Calculated properties

* NiCp(NO) adsorbed on Ni-terminated δ-Ni2Si(100) (axes b < a < c) precovered with 13.4 Si per nm², A = 1.05 nm²: RPBE//rev-vdW-DF2 (remark: the same calculation in rev-vdW-DF2 missed its lab check on clean surfaces; an adsorbed state may be short-lived) energy of adsorption (negative = exothermic) -1.23 eV